{"compound": "bare Mo(110) surface", "system": "surface Mo atom (bonded to 10 Mo, and to 2 C and Ru of the adsorbate; 0.1 Å above the adsorbate-free surface's top heavy atom) beside intact adsorbed Ru(EtCp)2, at a coverage of 0.89/nm²", "method": "RPBE ΔSCF on r²SCAN+rVV10 geometries", "remark": "its lab check passed, but had no case like this; partly dissociated, with a bond stretched by over 18%", "core-level Mo 3d5/2 binding energy (from the Fermi level, calibrated to one measured line) [eV]": 228.11, "core-level Mo 3d5/2 binding-energy shift (relative to the substrate's own line) [eV]": 0.21}